DFT results

Q: What does DFT-LDA give for wurtzite GaN with Sc on 50% of the cation sites ((0001) film at +2% biaxial strain, one quasi-random Ga24Sc24N48 cell, single domain) (remark: not checked against measurements)?
A: The piezoelectric coefficient e33 is 4.16 C/m2, the piezoelectric coefficient e31 is -0.75 C/m2, the piezoelectric coefficient e15 is -0.12 C/m2 and the effective piezoelectric stress coefficient e31,f of a clamped film is -5.13 C/m2.

Task: estimate the r²SCAN-D4//PBE0-D3(BJ) result for the gas-phase reaction Pd(MeCp)(allyl) → Pd(MeCp) + allyl (remark: not checked against measurements).
Answer: ΔH_diss(298 K) of the bond 307.2 kJ mol⁻¹

Q: What does r²SCAN-D4/SMD//B3LYP-D4 give for the aqueous cleavage of the B-N bond of B(OH)2-NHB(NH2)2 (a cluster model of boron nitride) by water (helped by H3PO4) (1 M etchant, 3 more waters treated explicitly, associative channel) (remark: this method missed its lab check)?
A: The Gibbs free energy of the reactant complex relative to the separated reactants at 25 °C is -13.4 kJ mol⁻¹, the G(TS1) − G(separated reactants) for B–O formation at 25 °C is 32.4 kJ mol⁻¹, the free energy of intermediate 1 (adduct) at 25 °C with respect to the separated reactants is 10.8 kJ mol⁻¹, the G_rel of intermediate 2 (adduct, 25 °C, reference: reactants at infinite separation) is -3.5 kJ mol⁻¹, the ΔG‡ for B-N bond cleavage via TS3 measured from the separated reactants at 25 °C is 12.4 kJ mol⁻¹ and the ΔGPC relative to isolated reactants (T = 25 °C) is -34.7 kJ mol⁻¹.

Task: estimate the LAK on r²SCAN geometries result for a Zn atom (bonded to 4 O; 3.01 Å from the defect) at interstitial H (charge -1; as a hydroxyl; nearest metals Zn at 2.4 Å, Zn at 2.4 Å, In at 2.5 Å, Ga at 2.6 Å and In at 2.6 Å) in non-crystalline InGaZnO₄ formed by cooling at 270 kelvin per picosecond (remark: such values missed their lab check; a learned potential made the glass; metals trap two of the electrons, and in HSE06 such forms are almost never as stable as charge +1).
Answer: QCC C_Q for Zn-67 25.9 MHz